Compound & Space group & Case & Theory & EA [eV] \\
\hline
Mg$_{3}$Hg$_{2}$S$_{4}$Se (11-20) surface & R3m & 4.1 Å thick film & GGA-PBEsol & 3.76 \\
PtMnS$_{4}$ & P2/m & 2D sheet, 1 layer thick & GGA-PBE & 5.46 \\